1. Ti-Pd-Cu compound Ti2PdCu2 in P4/nmm, (1 1 0) surface: the study of adsorption in HSE06 (starting from r2SCAN's structures) hybrid-DFT (HSE06) adsorption energy for *H -0.97 eV, HSE06 adsorption energy of CO -3.191 eV, atomic hydrogen adsorption energy minus CO adsorption energy with the HSE06 hybrid functional 2.22 eV
2. La3 Sb1 Se6 in Cmc21, (1 1 0) surface: the study of adsorption in HSE06 (starting from r2SCAN+rVV10's structures) hybrid-DFT (HSE06) adsorption energy for *H 0.79 eV
3. ilmenite-type CuVO3 in R-3, (0001) surface: the study of adsorption in HSE06 (starting from r2SCAN's structures) hybrid-DFT (HSE06) adsorption energy for *H -0.83 eV
4. iridium silicide Ir3Si5 in P21/c, (1 0 -1) surface: the study of adsorption in HSE06 (starting from r2SCAN's structures) hybrid-DFT (HSE06) adsorption energy for *H -0.73 eV
5. W3B2 in I41/amd, (112) surface: the study of adsorption in HSE06 (starting from r2SCAN's structures) hybrid-DFT (HSE06) adsorption energy for *H -0.80 eV
6. Nb3B4 in Immm, (001) surface: the study of adsorption in HSE06 (starting from r2SCAN's structures) hybrid-DFT (HSE06) adsorption energy for *H -1.03 eV
7. niobium telluride Nb3Te4 in P63/m, (10-10) surface: the study of adsorption in HSE06 (starting from r2SCAN's structures) hybrid-DFT (HSE06) adsorption energy for *H -1.12 eV
8. BaPr2PdO5 in P4/mbm, (101) surface: the study of adsorption in HSE06 (starting from r2SCAN's structures) hybrid-DFT (HSE06) adsorption energy for *H -1.19 eV
9. erbium rhodium phosphide ErRhP in I41md, (1 1 2) surface: the study of adsorption in HSE06 (starting from r2SCAN's structures) hybrid-DFT (HSE06) adsorption energy for *H -0.67 eV, HSE06 adsorption energy of CO -1.748 eV, atomic hydrogen adsorption energy minus CO adsorption energy with the HSE06 hybrid functional 1.08 eV
10. Pd-Cu compound PdCu4 in P42/m, (1 2 2) surface: the study of adsorption in HSE06 (starting from r2SCAN's structures) hybrid-DFT (HSE06) adsorption energy for *H -0.41 eV, HSE06 adsorption energy of CO -1.227 eV, atomic hydrogen adsorption energy minus CO adsorption energy with the HSE06 hybrid functional 0.82 eV
11. C1 N1 Ti6 in P-31c, (2-1-12) surface: the study of adsorption in HSE06 (starting from r2SCAN's structures) (remark: on one of two sides that nearly tie) hybrid-DFT (HSE06) adsorption energy for *H -1.54 eV
12. Cs1 Se3 Te1 in P21/c, (1 0 -2) surface: the study of adsorption in HSE06 (starting from r2SCAN+rVV10's structures) (remark: at this coverage) hybrid-DFT (HSE06) adsorption energy for *H 0.64 eV
13. hafnium boride Hf2B3 in Cmcm, (0 1 0) surface: the study of adsorption in HSE06 (starting from r2SCAN's structures) hybrid-DFT (HSE06) adsorption energy for *H -1.086 eV, HSE06 adsorption energy of CO -4.02 eV, atomic hydrogen adsorption energy minus CO adsorption energy with the HSE06 hybrid functional 2.93 eV
14. ZrOsGe in P-62m, (11-21) surface: the study of adsorption in HSE06 (starting from r2SCAN's structures) hybrid-DFT (HSE06) adsorption energy for *H -1.419 eV
15. Ta-Rh compound Ta8Rh in I4/mmm, (1 1 0) surface: the study of adsorption in HSE06 (starting from r2SCAN's structures) (remark: on one of two sides that nearly tie) hybrid-DFT (HSE06) adsorption energy for *H -1.128 eV
16. zirconium indium carbide Zr4InC3 in P63/mmc, (0001) surface: the study of adsorption in HSE06 (starting from r2SCAN's structures) hybrid-DFT (HSE06) adsorption energy for *H -1.52 eV, hybrid-DFT (HSE06) adsorption energy for *N -3.06 eV, E_ads(H) − E_ads(N) (HSE06) 1.535 eV